amorphous Sn57Ga33Zn10 oxide
functional: r2SCAN+rVV10
remark: a learned potential made the glass
clamped-ion relative permittivity: 4.13
static dielectric constant ε$_0$: 14.2

amorphous Si$_{0.92}$Ca$_{0.08}$O$_x$
functional: r2SCAN+rVV10
remark: a learned potential made the glass
clamped-ion relative permittivity: 2.26
static dielectric constant ε$_0$: 4.77

amorphous Zr50Ti42La8 oxide
functional: r2SCAN+rVV10
remark: a learned potential made the glass
clamped-ion relative permittivity: 5.01
static dielectric constant ε$_0$: 28.4

an amorphous solid of 66.7% SiO2, 33.3% PbO by moles
functional: r2SCAN+rVV10
remark: a learned potential made the glass
clamped-ion relative permittivity: 2.92
static dielectric constant ε$_0$: 9.82

amorphous Zn$_{0.68}$W$_{0.2}$In$_{0.12}$O$_{1.46}$
functional: r2SCAN+rVV10
remark: a learned potential made the glass
clamped-ion relative permittivity: 4.04
static dielectric constant ε$_0$: 14.2

amorphous Sn$_{0.47}$Ga$_{0.22}$In$_{0.22}$W$_{0.09}$O$_{1.87}$
functional: r2SCAN+rVV10
remark: a learned potential made the glass
clamped-ion relative permittivity: 4.21
static dielectric constant ε$_0$: 15.4

amorphous Al$_{0.61}$Hf$_{0.18}$Si$_{0.14}$Zr$_{0.07}$O$_{1.7}$
functional: r2SCAN+rVV10
remark: a learned potential made the glass
clamped-ion relative permittivity: 3.25
static dielectric constant ε$_0$: 12.4

amorphous Se$_{0.45}$Ge$_{0.3}$As$_{0.25}$
functional: r2SCAN+rVV10
remark: a learned potential made the glass
clamped-ion relative permittivity: 9.49
static dielectric constant ε$_0$: 14.9

amorphous Ga$_{0.51}$Si$_{0.29}$W$_{0.2}$O$_{1.94}$
functional: r2SCAN+rVV10
remark: a learned potential made the glass
clamped-ion relative permittivity: 2.87
static dielectric constant ε$_0$: 7.35

amorphous Si50B30K20 oxide
functional: r2SCAN+rVV10
remark: a learned potential made the glass
clamped-ion relative permittivity: 2.20
static dielectric constant ε$_0$: 5.10

amorphous silicon aluminum oxynitride (Si$_{0.53}$Al$_{0.47}$O$_{0.938}$N$_{0.551}$)
functional: r2SCAN+rVV10
remark: a learned potential made the glass
clamped-ion relative permittivity: 3.12
static dielectric constant ε$_0$: 7.60

amorphous Hf$_{0.52}$Ta$_{0.48}$O$_{2.24}$
functional: r2SCAN+rVV10
remark: a learned potential made the glass
clamped-ion relative permittivity: 4.45
static dielectric constant ε$_0$: 19.9